1. h-boron nitride [P6₃/mmc], complex formed by oxygen at the nitrogen position and carbon at the boron position, at the measured lattice, charge 0, Cs symmetry: DFT-HSE06 average distance between the defect O atom and 2 neighboring B atoms 1.386 Å, average distance between the defect C atom and 2 neighboring N atoms 1.400 Å